With PBEsol, we obtain for wolframite indium tantalate (-2% strain applied along the [100] axis) a lowest optical-branch frequency at the BZ center (negative for an imaginary mode) of 105.8 cm-1, a direction-averaged optical dielectric constant of 4.934 and a zero-frequency electronic refractive index (directional average) of 2.221.
Calculations on RbInAsH (#186) with MACE-MPA-0+D3(BJ) (machine-learned potential) yield a lowest optical-branch frequency at the BZ center (negative for an imaginary mode) of 39.56 cm-1.
With PET-OMAD-S+D3(BJ) (machine-learned potential), we obtain for C10H16O5 (#1) (under an applied pressure of 2 GPa) a lowest optical-branch frequency at the BZ center (negative for an imaginary mode) of 81.22 cm-1.
Calculations on TaSn3SSe7 (#156) with rVV10 yield a lowest optical-branch frequency at the BZ center (negative for an imaginary mode) of 15.36 cm-1.
Calculations on ZrNbAg12Sb2 (#139) with PBEsol yield a lowest optical-branch frequency at the BZ center (negative for an imaginary mode) of 42.75 cm-1.
With PET-OMAD-S (machine-learned potential), we obtain for La3ZrIr2Rh2 (P4mm) a lowest optical-branch frequency at the BZ center (negative for an imaginary mode) of 20.27 cm-1.
With PBEsol, we obtain for La2Ni4P3 (#119) a lowest optical-branch frequency at the BZ center (negative for an imaginary mode) of 85.26 cm-1.
With AM05, we obtain for KNaPH (#156) a lowest optical-branch frequency at the BZ center (negative for an imaginary mode) of 72.72 cm-1.
With PET-OMAD-S+D3(BJ) (machine-learned potential), we obtain for C7H9NO2S (#1) a lowest optical-branch frequency at the BZ center (negative for an imaginary mode) of 31.87 cm-1.
Calculations on La2CdZnAs2O2 (P-4m2) with PBEsol yield a lowest optical-branch frequency at the BZ center (negative for an imaginary mode) of 54.47 cm-1.
With SevenNet-0+D3(BJ) (machine-learned potential), we obtain for C12H12S4 (#14) (under an applied pressure of 2 GPa) a lowest optical-branch frequency at the BZ center (negative for an imaginary mode) of 15.44 cm-1.
Calculations on Sr5LaN4 (#12) with PET-MAD-S 1.6 (machine-learned potential) yield a lowest optical-branch frequency at the BZ center (negative for an imaginary mode) of 43.85 cm-1.
With rVV10, we obtain for silver dicyanamide (#63) a lowest optical-branch frequency at the BZ center (negative for an imaginary mode) of 11.55 cm-1.
With GFN1-xTB (tight binding), we obtain for Ga3BP4 (#38) a lowest optical-branch frequency at the BZ center (negative for an imaginary mode) of 70.12 cm-1.
With PBEsol, we obtain for Ba2LuInAu2Te6 (#12) a lowest optical-branch frequency at the BZ center (negative for an imaginary mode) of 19.21 cm-1.
With MEAM (force field), we obtain for Cr8Co (I4/mmm) a lowest optical-branch frequency at the BZ center (negative for an imaginary mode) of 86.95 cm-1.
With r2SCAN+D3(BJ), we obtain for C4H8N10O8 (#2) (under an applied pressure of 1 GPa) a lowest optical-branch frequency at the BZ center (negative for an imaginary mode) of 57.78 cm-1.
With MACE-MPA-0 (machine-learned potential), we obtain for Sr2RuAlSe6 (#225) a lowest optical-branch frequency at the BZ center (negative for an imaginary mode) of -94.33 cm-1.
Calculations on BaAlBr6 (Fm-3m) with MACE-MPA-0 (machine-learned potential) yield a lowest optical-branch frequency at the BZ center (negative for an imaginary mode) of 32.08 cm-1.
With MACE-MPA-0+D3(BJ) (machine-learned potential), we obtain for C6H12N2S4 (P-1) (at 4 GPa) a lowest optical-branch frequency at the BZ center (negative for an imaginary mode) of 50.04 cm-1.
Calculations on Zr2WAl (#123) with PET-MAD-S 1.6 (machine-learned potential) yield a lowest optical-branch frequency at the BZ center (negative for an imaginary mode) of 110.8 cm-1.
Calculations on AgLiIn2Te4 (I-4) with PET-OMat-S+D3(BJ) (machine-learned potential) yield a lowest optical-branch frequency at the BZ center (negative for an imaginary mode) of 27.95 cm-1.
Calculations on MgCd3Hf4N8 (C2) with MACE-MPA-0 (machine-learned potential) yield a lowest optical-branch frequency at the BZ center (negative for an imaginary mode) of 67.61 cm-1.
Calculations on MoTa2Nb4 (C2/m) with PET-OMat-S (machine-learned potential) yield a lowest optical-branch frequency at the BZ center (negative for an imaginary mode) of 88.33 cm-1.